Calculated properties

We ran HISS on a substitutional Sn impurity at the La site (SnLa) in A-La2O3 (spin magnetic moments of 0 and 1 μB in charge states +1 and 0, respectively, metastable in charge state 0) (remark: one charge is never the lowest (negative U); one vibration describes it poorly; such values missed their lab check) and found that its Huang–Rhys factor on the q = +1 potential energy surface, starting from the q = 0 structure is 69, its effective phonon frequency ħΩ for charge state +1 in the +1/0 configuration coordinate diagram is 33 meV and its effective phonon frequency ħΩ for charge state 0 in the +1/0 configuration coordinate diagram is 23 meV. When the Hf–F complex (Hf(Si)–F(i)) in α-quartz O2Si (spin magnetic moments of 0 and 1 μB in charge states +1 and 0, respectively, metastable in charge state +1) is calculated with HSE06 (remark: the same atoms are lower as another defect; one vibration describes it poorly; from an extrapolated curve; such values missed their lab check), the Huang–Rhys factor on the q = +1 potential energy surface, starting from the q = 0 structure is 44. When the As–N complex (As(N)–N(i)) in GaN (net spin moment: 0 μB for charge +3, 1 μB for charge +2) is calculated with HSE06 (remark: it has rearranged away from the named sites; one charge is never the lowest (negative U); one vibration describes it poorly; such values missed their lab check), the Huang–Rhys factor on the q = +3 potential energy surface, starting from the q = +2 structure is 58, the effective phonon frequency ħΩ for charge state +3 in the +3/+2 configuration coordinate diagram is 26 meV and the effective phonon frequency ħΩ for charge state +2 in the +3/+2 configuration coordinate diagram is 16 meV. When the Bi–P complex (BiGe–PGe) in Ge (net spin moment: 1 μB for charge +1, 0 μB for charge 0) is calculated with HISS (remark: one charge is never the lowest (negative U); it has rearranged away from the named sites; one vibration describes it poorly; such values missed their lab check), the Huang–Rhys factor on the q = +1 potential energy surface, starting from the q = 0 structure is 41, the effective phonon frequency ħΩ for charge state +1 in the +1/0 configuration coordinate diagram is 17 meV, the Huang–Rhys factor on the q = 0 potential energy surface, starting from the q = +1 structure is 26, the effective phonon frequency ħΩ for charge state 0 in the +1/0 configuration coordinate diagram is 16 meV and the emission FWHM at 0 K for electron capture in charge state +1 is 0.09 eV.